Calculated properties

r²SCAN predicts that BeGeN₂ (space group Pmc2₁) has a magnetic moment of 0.00 μB/atom.
r2SCAN+U+rVV10 predicts that CuSe₂O₅ (space group C2/c) has a magnetic moment of 0.00 μB/atom.
r²SCAN predicts that lithium nickel palladium boride (Li₃NiPd₁₂B₂) (space group Cm) has a magnetic moment of 0.08 μB/atom.
r2SCAN+U gives barium manganese chromium oxide (BaMnCrO₆) (space group P2₁/m) (remark: the magnetic order is undecided) a magnetic moment of 0.33 μB/atom.
r2SCAN+U predicts that nickel iridium oxide (Ni₂IrO₅) (space group C2/c) has a magnetic moment of 0.26 μB/atom.
r²SCAN predicts that cesium cobalt nitride (Cs₂CoN) (space group I4/mcm) has a magnetic moment of 0.24 μB/atom.
r²SCAN gives cobalt vanadium oxide (Co₂VO₆) (space group P3̄1m) a magnetic moment of 0.11 μB/atom.
r2SCAN+U gives nickel iron indium oxide (NiFeInO₄) (space group Pc) a magnetic moment of 0.00 μB/atom. Measurements on NiFeInO4 (Fd-3m) find a saturation moment per atom of 0.357 μB (slowly cooled from 1400 C).
r²SCAN gives titanium technetium oxide (TiTcO₄) (space group P4̄2₁m) a magnetic moment of 0.00 μB/atom.
r²SCAN gives LiTi₂Co₂Rh₄Sn₃ (space group P3̄m1) a magnetic moment of 0.00 μB/atom.
r2SCANh gives zinc iron oxide (Zn₇Fe₂O₁₀) (space group R3m) a magnetic moment of 0.00 μB/atom.
r2SCAN+rVV10 predicts that Zn2Nb2Te5 (space group P1) (remark: the magnetic order is undecided) has a magnetic moment of 0.01 μB/atom.
r2SCAN+rVV10 predicts that ReBrCl₃ (space group Pbca) has a magnetic moment of 0.00 μB/atom.
r2SCAN+U predicts that cesium nickel iron oxide (Cs₅Ni₂Fe₃O₁₀) (space group I4̄2d) has a magnetic moment of 0.00 μB/atom.
r2SCAN+rVV10 predicts that HgGa2S2 (space group P63/mmc) has a magnetic moment of 0.00 μB/atom.
r²SCAN predicts that aluminum titanium tantalum nitride (AlTiTaN₄) (space group Pmma) has a magnetic moment of 0.00 μB/atom.
HSE06 gives Pt₂SeS (space group P4̄m2) a magnetic moment of 0.00 μB/atom.
r2SCAN+rVV10 gives TeSO (space group P1̄) a magnetic moment of 0.00 μB/atom.
r2SCAN+U predicts that CoIBr (space group Cc) has a magnetic moment of 0.00 μB/atom.
r2SCAN+U gives Cu₃MgSi₄O₁₂ (space group Pmma) a magnetic moment of 0.00 μB/atom.
r2SCAN+rVV10 predicts that bismuth indium tungsten selenide (BiInWSe₅) (space group P3̄) has a magnetic moment of 0.00 μB/atom.
r²SCAN predicts that calcium manganese germanide (CaMn₃Ge) (space group P4/nmm) has a magnetic moment of 0.00 μB/atom.
r2SCAN+rVV10 predicts that rubidium scandium oxide (RbScO₂) (space group I4̄2d) has a magnetic moment of 0.00 μB/atom.
r²SCAN gives BaAl(BO₃)F₂ (space group P6₃/m) a magnetic moment of 0.00 μB/atom.